Formula; Space group; Case; observed; Functional; Energy of formation [eV/atom]
PbZr3O2; Pc; -; -; r2SCAN+rVV10; -2.03
liebenbergite (nickel(II) orthosilicate); -; -; formation enthalpy -334.35 kcal/mol (298 K); r2SCAN meta-GGA; -1.96
ZrN2O5; P-1; -; -; r2SCAN+rVV10; -1.50
Fe3Co2Ni; P-3m1; -; -; r2SCAN+rVV10; -0.12
MnIrB; Pnma; -; -; r2SCAN meta-GGA; -0.44
NiFe2F8; C2; -; -; r2SCAN+U; -2.50
Zr3BN5; C2/m; -; -; r2SCAN meta-GGA; -1.63
Nb4Ge3; I222; -; -; r2SCAN meta-GGA; -0.49
BiAlO3; Cc; -; -; r2SCAN meta-GGA; -2.27
LuGa3O6; I41/acd; -; -; r2SCAN meta-GGA; -2.46
In2RuO6; P42/mnm; -; -; r2SCAN meta-GGA; -1.35
Zn2InSbN4; I-4; -; -; r2SCAN meta-GGA; -0.02
Cu2Hg2SiSe5; Cc; -; -; r2SCAN+rVV10; -0.30
Sc2Sn2O5; P21/c; -; -; r2SCAN+rVV10; -2.76
MnN (manganese mononitride); P63/mmc; -; -; r2SCAN meta-GGA; -0.46
PdGa2O3; P21/m; -; -; r2SCAN meta-GGA; -1.68
RbCr4O8; I4/m; -; -; r2SCAN+U; -2.18
NdZr3Ta2; C2/m; -; -; r2SCAN meta-GGA; 0.07
CrV3O8; C2; -; -; r2SCAN+U; -2.40
Mn2Rh2S5; Cmcm; -; -; r2SCAN+rVV10; -0.72
Cr2P (dichromium phosphide); Pnma; -; -; r2SCAN meta-GGA; -0.38
CrTiO3; P-1; -; -; r2SCAN+U; -2.75
RbAgMoS4; I-4; -; -; r2SCAN+rVV10; -0.75
TiWS4; Cm; spin-unpolarized; -; r2SCAN+rVV10; -1.15
Ca2GaSnN3; P21/c; -; -; r2SCAN meta-GGA; -0.73
Ti4N; Cmmm; -; -; r2SCAN meta-GGA; -0.84
LaVMn2; P21/c; -; -; r2SCAN meta-GGA; -0.07
NiRh2Sb3; C2/m; -; -; r2SCAN+rVV10; -0.43
Zn2Sb2S5; Pm; -; -; r2SCAN+rVV10; -0.58
Al2HfTe5; P21/m; -; -; r2SCAN+rVV10; -0.67
LiCu5V2O8; P-42m; -; -; r2SCAN+U+rVV10; -1.52
Al2Ti3O5; C2/m; -; -; r2SCAN+U; -2.48